First-principles data

According to r2SCAN+rVV10, ZnSn$_3$Sb$_4$ in R3m has a resistivity times mean free path along worst axis of 385 ×10⁻¹⁶ Ω m².
At the r2SCAN level, RbAu$_2$In$_2$ in C2/m shows a resistivity times mean free path along worst axis of 28.4 ×10⁻¹⁶ Ω m².
According to r2SCAN, Ba$_3$Au$_3$Ga in C2/m has a resistivity times mean free path along worst axis of 48.2 ×10⁻¹⁶ Ω m².
According to r2SCAN, La$_8$IrIn$_2$ in C2/m has a resistivity times mean free path along worst axis of 36.3 ×10⁻¹⁶ Ω m².